IGZO (InGaZnO4) in P2/m, No. 10, vacancy on the gallium sublattice next to a silicon-for-gallium substitution, with its cations ordered, net spin 1 μB at charge -1 and 0 μB at charge -2, in a metastable form at charge -1 / r2SCAN (remark: one charge is never the lowest (negative U); such values missed their lab check) / relaxation energy in charge state -1, from the equilibrium geometry of charge state -2 0.43 eV / S (q = -1, from the q = -2 geometry) 11 / ħΩ (charge -1, -1/-2 configuration coordinate) 26 meV / relaxation energy in charge state -2, from the equilibrium geometry of charge state -1 0.51 eV / S (q = -2, from the q = -1 geometry) 12 / ħΩ (charge -2, -1/-2 configuration coordinate) 30 meV
diamond cubic silicon, carbon in an interstitial position next to substitutional platinum, net spin 1 μB at charge +1 and 0 μB at charge 0, in a metastable form at charge 0 / HISS (remark: the same atoms are lower as another defect; a lower electronic state was found; such values missed their lab check) / relaxation energy in charge state +1, from the equilibrium geometry of charge state 0 0.12 eV / S (q = +1, from the q = 0 geometry) 4.3 / ħΩ (charge +1, +1/0 configuration coordinate) 27 meV / relaxation energy in charge state 0, from the equilibrium geometry of charge state +1 0.12 eV / S (q = 0, from the q = +1 geometry) 4.1 / ħΩ (charge 0, +1/0 configuration coordinate) 28 meV
alpha-alumina in R-3c, No. 167, platinum-for-aluminum substitution, net spin 0 μB at charge +1 and 1 μB at charge 0 / HISS (remark: such values missed their lab check) / relaxation energy in charge state +1, from the equilibrium geometry of charge state 0 1.73 eV / S (q = +1, from the q = 0 geometry) 23 / ħΩ (charge +1, +1/0 configuration coordinate) 68 meV / relaxation energy in charge state 0, from the equilibrium geometry of charge state +1 1.80 eV / S (q = 0, from the q = +1 geometry) 27 / ħΩ (charge 0, +1/0 configuration coordinate) 62 meV
wurtzite GaN in P63mc, P on N's site next to interstitial Ga, net spin 0 μB at charge +3 and 1 μB at charge +2, in a metastable form at charge +3 / HSE06 (remark: one charge is never the lowest (negative U); such values missed their lab check) / relaxation energy in charge state +3, from the equilibrium geometry of charge state +2 0.88 eV / S (q = +3, from the q = +2 geometry) 36 / ħΩ (charge +3, +3/+2 configuration coordinate) 21 meV / relaxation energy in charge state +2, from the equilibrium geometry of charge state +3 0.69 eV / S (q = +2, from the q = +3 geometry) 34 / ħΩ (charge +2, +3/+2 configuration coordinate) 17 meV